ωB97M-V with measured sublimation enthalpies and rev-vdW-DF2's formation energy of the solid run on gas–solid reaction 5 Mo(C6H6)2(g) + 3/2 Si2H6(g) → Mo5Si3(s) + 10 C6H6(g) + 9/2 H2(g) (remark: this method missed its lab check) finished: enthalpy of reaction at 298 K = -14.61 eV
r²SCAN on HSE06 geometries run on cassiterite (SnO2), In_Sn–In_Sn, charge 0, spin 1, about Cs symmetry, nucleus: O with 1 Sn at 2.13 Å and 2 In at 2.23 to 2.25 Å, with the most spin finished: C_Q(¹⁷O) = -11.8 MHz, integrated spin magnetization in the atom's Voronoi volume = 0.804 electrons
PBEsol on HSE06 geometries run on AlN, Mg_Al–Zn_Al, charge +1, spin 3/2, about C1 symmetry, nucleus: N with 3 Al at 1.89 to 1.92 Å and 1 Zn at 2.07 Å, 6.12 Å from the atom with the most spin (remark: the ground state is unsure) finished: isotropic ¹⁴N hfcc = 2.89 MHz, ¹⁴N anisotropic hyperfine constant b (A∥ = a + 2b) = 4.79 MHz, ¹⁴N nuclear quadrupole coupling constant = 2.97 MHz, integrated spin magnetization in the atom's Voronoi volume = 0.344 electrons
rev-vdW-DF2 run on CH2NH* → CH2* + NH* on Al-terminated Ni2Al3(10-11) (remark: not checked against measurements) finished: reaction energy at infinite separation of the adsorbed species = -0.81 eV